| Compound | Symmetry | Method | Result |
|---|---|---|---|
| alpha-germanium telluride | R3m | vdW-DF3-opt2 | magnetic moment per atom 0.00 Bohr magnetons per atom |
| rhombohedral Hg₇As₆O₁₈ | R32 | DFT-r2SCAN | m*_DOS,e 0.22 m_0; m*_e along the lightest axis 0.13 m_0; electron effective mass in the heaviest direction 0.29 m_0; energy separation to the next conduction band at the CBM 1.95 eV; valence-band DOS effective mass 9.72 m_0; effective hole mass m_h* along the direction of smallest mass 3.13 m_0 |
| orthorhombic Rb₂PtICl₃ | Amm2 | r2SCAN+rVV10 | volumetric mass density 4.25 g/cm^3; ΔE vs. competing phases 38 meV/atom; energy of cohesion 3.33 eV atom⁻¹ |
| monoclinic MgBr₂O₄ | P2₁/c | r2SCAN, of the electrons alone, at long wavelengths | refractive index 1.757; optical anisotropy Δn 0.164 |
| cubic Li₂PtZn | F4̄3m | DFT-PBEsol | resistivity of a square wire of width 8 nm at room temperature 23.8 μΩ cm |
| monoclinic CaSnSiO₅ | C2/c | DFT-r2SCAN | optical permittivity ε_opt 3.21; lowest optical phonon frequency at Γ 17 cm⁻¹; highest Γ-point phonon frequency including LO–TO splitting 1005 cm⁻¹ |
| TaSiAs | P4/nmm | DFT-HSE06 | computed bandgap energy 0.00 eV |
| LaGeSi | P-6m2 | DFT (LDA) | atomic volume 21.6 A^3/atom |